Calculated properties

Task: estimate the DFT (r2SCAN) result for Ac<sub>2</sub>Lu<sub>2</sub>Te<sub>5</sub>S (No. 8) ((010) plane strained biaxially by -1.6%).
Answer: elastic strain energy 5.441 meV atom⁻¹ and average in-plane stress (σ<sub>xx</sub> + σ<sub>yy</sub>)/2 (tensile > 0) -1.679 GPa

Task: estimate the DFT (PBEsol) result for tungsten triselenide (No. 221) ((001) plane strained biaxially by +2.4%) (remark: doubtful).
Answer: elastic strain energy 16.39 meV atom⁻¹

Task: estimate the hybrid DFT (HSE06) result for TiPt<sub>6</sub>Pd (No. 123) ((001) plane strained biaxially by -2%) (remark: doubtful).
Answer: elastic strain energy 11.53 meV atom⁻¹

Task: estimate the hybrid DFT (HSE06) result for LaAuSn (P63mc) (-1% biaxial strain in the (0001) plane).
Answer: elastic strain energy 2.565 meV atom⁻¹ and average in-plane stress (σ<sub>xx</sub> + σ<sub>yy</sub>)/2 (tensile > 0) -1.518 GPa

Q: What does PET-OMat-S (machine-learned potential) give for ordered Sc<sub>0.75</sub>Al<sub>0.25</sub>N (No. 65) ((001) plane strained biaxially by -1.5%)?
A: The elastic strain energy is 7.178 meV atom⁻¹ and the average in-plane stress (σ<sub>xx</sub> + σ<sub>yy</sub>)/2 (tensile > 0) is -7.191 GPa.

Task: estimate the DFT (PBEsol) result for BaZnO2 (Cmcm) (+3% biaxial strain in the (010) plane, other dimensions held).
Answer: elastic strain energy 17.05 meV atom⁻¹ and average in-plane stress (σ<sub>xx</sub> + σ<sub>yy</sub>)/2 (tensile > 0) 5.895 GPa

Task: estimate the MACE-MPA-0 (machine-learned potential) result for Cs<sub>2</sub>AgCl<sub>7</sub> (No. 139) ([001] axis strained uniaxially by +0.8%).
Answer: elastic strain energy 0.280 meV atom⁻¹ and tension-positive uniaxial stress 0.322 GPa

Task: estimate the DFT (PBEsol) result for ScGaAl<sub>2</sub>N<sub>4</sub> (No. 111) ((001) plane strained biaxially by +1%).
Answer: elastic strain energy 1.333 meV atom⁻¹ and average in-plane stress (σ<sub>xx</sub> + σ<sub>yy</sub>)/2 (tensile > 0) 1.871 GPa

Task: estimate the PET-OMAD-S (machine-learned potential) result for zinc(II) selenide (No. 156) ((0001) plane strained biaxially by +3%).
Answer: elastic strain energy 15.22 meV atom⁻¹ and average in-plane stress (σ<sub>xx</sub> + σ<sub>yy</sub>)/2 (tensile > 0) 3.473 GPa

Q: What does DFT-LDA give for lanthanum indate (No. 194) ([11-20] axis strained uniaxially by -3%)?
A: The elastic strain energy is 6.316 meV atom⁻¹ and the tension-positive uniaxial stress is -4.344 GPa.

Q: What does SevenNet-l3i5 (machine-learned potential) give for B2 TiRu (Pm-3m) (-1.5% uniaxial strain along [111])?
A: The elastic strain energy is 1.703 meV atom⁻¹ and the tension-positive uniaxial stress is -2.488 GPa.

Q: What does Hartree-Fock give for Al<sub>3</sub>P<sub>2</sub>As (No. 119) ((001) plane strained biaxially by +1%)?
A: The elastic strain energy is 1.576 meV atom⁻¹ and the average in-plane stress (σ<sub>xx</sub> + σ<sub>yy</sub>)/2 (tensile > 0) is 1.559 GPa.

Q: What does DFT (r2SCAN) give for CsBrF<sub>2</sub> (No. 58) (+1.5% biaxial strain parallel to (010), zero out-of-plane strain)?
A: The elastic strain energy is 1.069 meV atom⁻¹ and the average in-plane stress (σ<sub>xx</sub> + σ<sub>yy</sub>)/2 (tensile > 0) is 0.394 GPa.

Q: What does PET-OMAD-S (machine-learned potential) give for Ti<sub>2</sub>TaW<sub>5</sub> (No. 12) ((001) plane strained biaxially by +4.5%)?
A: The elastic strain energy is 53.03 meV atom⁻¹ and the average in-plane stress (σ<sub>xx</sub> + σ<sub>yy</sub>)/2 (tensile > 0) is 12.05 GPa.

Task: estimate the optB88-vdW result for Cu2Al2SeSTe2 (C2) (+3% uniaxial strain along [010], other dimensions held).
Answer: elastic strain energy 4.927 meV atom⁻¹ and tension-positive uniaxial stress 2.157 GPa

Q: What does DFT (PBEsol) give for Rb<sub>2</sub>KInBr<sub>4</sub> (No. 10) ([001] axis strained uniaxially by -1%)?
A: The elastic strain energy is 0.148 meV atom⁻¹ and the tension-positive uniaxial stress is -0.126 GPa.